DFT results

formula & case & theory & remark & shortest Al–C bond length [Å] & longest Al–C bond length [Å] & adsorbate–substrate bond distance d(Al–O) [Å] & height z (z = 0 at the top heavy atom of the adsorbate-free surface) [Å] \\
\hline
am-SiO2 with a surface concentration of 4.1 Si-CH3 moieties per nm² & Al atom (bonded to 3 C, and to O of the surface) of intact adsorbed AlEt3, adsorption density 0.69 nm⁻² & r2SCAN+rVV10 & one small patch, and a learned potential made the glass; at best metastable, as a reacted form is lower & 1.98 & 1.99 & 2.10 & 0.6 \\
(110) surface of molybdenum with a 2×1 superstructure of oxygen in threefold hollows at half-monolayer coverage & Al atom (bonded to 3 C, and to O of the surface) of intact adsorbed AlMe3, adsorption density 0.89 nm⁻² & r2SCAN+rVV10 & at best metastable, as a reacted form is lower & 1.95 & 2.17 & 1.85 & 1.7 \\